Computed values

Q: What does G₀W₀@r2SCAN give for B1 cesium fluoride (r2SCAN-optimized structure)?
A: The calculated band gap is 9.0 eV.
When it is measured, the band gap is 9.8 eV (NaCl structure).

Q: What does r2SCAN+D3 give for Tl4Nb2S11 [P-1]?
A: The calculated band gap is 1.3 eV.